First-principles data

- Al3As2Sb [Pmn21], (100) surface, 12.4 Å film: r2SCAN surface energy per unit area 0.72 J/m^2
- Fr<sub>2</sub>Ni<sub>3</sub>S<sub>4</sub>(110) slab [Fmmm], 5.1 Å thick: HISS electron affinity χ 2.78 eV
- NiAs-type MgTe [P6<sub>3</sub>/mmc], Ge<sub>Te</sub>, dopant: Ge, 2.78%: r2SCAN a-axis lattice constant 4.209 Å, c lattice constant 6.841 Å, mean dopant–neighbour distance over the 6 closest atoms 2.896 Å, change in average atomic volume -0.289 %
- Sn6Si5C [Cm], P substituting for Si (site 5 of 5), 1 in 15: N12 electronic density of states near the Fermi level (within about 0.4 eV) 0.177 states/eV per atom
- ZrTiMoCu [F-43m], Mn<sub>Ti</sub>, 1/8 substitution: r2SCAN electronic density of states near the Fermi level (within about 0.4 eV) 0.706 states/eV per atom, spin polarization P close to the Fermi level 4.43 %, total spin moment m<sub>s</sub> of the cell 4.728 μB, largest single-site spin moment (m<sub>max</sub>) 3.786 μB
- Ta<sub>4</sub>Mo<sub>5</sub>(110) slab [I4/mmm], 6.8 Å thick: r2SCAN electronic density of states near the Fermi level (within about 0.2 eV) 1.044 states/eV per atom
- ZrCu2Si2 [I4/mmm]: HSE06 electronic density of states near the Fermi level (within about 0.2 eV) 0.206 states/eV per atom
- Mg<sub>5</sub>Pt<sub>2</sub> [C2/c]: r2SCAN ΔE<sub>f</sub> -0.65 eV/atom
- TiCo<sub>2</sub>Al<sub>3</sub> [P4/mmm], neutral Ti<sub>Al</sub> (8-fold site), 24 atoms/cell: HSEsol electronic density of states near the Fermi level (within about 0.4 eV) 0.372 states/eV per atom
- wolframite-type ScNbO<sub>4</sub> [P2/c], S<sub>O</sub> (next to 1 Nb and 2 Sc), 1/16 substitution: HSE06 substitution energy 4.42 eV
- Ag2ClBr [Fmm2], (010) surface, 11.8 Å film: LDA electron affinity χ 4.68 eV
- TaPt2SSe5 [P3m1]: HSE06+D3(BJ) electronic density of states near the Fermi level (within about 0.4 eV) 0.173 states/eV per atom